Computed values

When orthorhombic Zr₂PtSi [Amm2, no. 38] is calculated with r²SCAN, the resistivity times mean free path along worst axis is 20.6 ×10⁻¹⁶ Ω m².
When monoclinic Ta₈NbW₂ [C2/m, no. 12] is calculated with r²SCAN, the resistivity times mean free path along worst axis is 8.33 ×10⁻¹⁶ Ω m².